Computed values

[rev-vdW-DF2//r2SCAN+rVV10] PCl3 adsorption on OH- and H-covered Si(100)-2×1, one OH and one H per dimer, all OH on the same side of the row, coverage 0.85 per nm², reacted: split into PCl2 (on Si) and Cl (on Si), 1 P-Cl bond opened (remark: not checked against measurements; other products may be lower): reactive chemisorption energy, gas-phase reference (negative = exothermic) = -1.05 eV
[r2SCAN+rVV10] atomic S adsorbed on α-cristobalite SiO2(101) with 4.9 single silanols per nm², coverage 0.61 per nm², reacted: SOH (with OH from the surface, on Si) (remark: this method missed its lab check; other products may be lower): reactive chemisorption energy, gas-phase reference (negative = exothermic) = -1.46 eV